Calculated properties

Compound  Space group  Functional  Result
Pt1 Y1  Cmcm, No. 63  rev-vdW-DF2  N(E) within ~0.2 eV of EF 0.699 states/eV per atom; mean carrier speed at the Fermi energy 4.698 10⁵ m/s
ZrSiC2  P3m1  PET-OMAD-S (machine-learned potential)  cell volume per atom 13 Å3/atom
Ag1 Au2 Bi3 In2  C222, No. 21  PBEsol  cell volume per atom 24 Å3/atom
Pb1 Se5 Sr4  I4/m, No. 87  rev-vdW-DF2  harmonic mean of the directional hole effective masses 0.373 m₀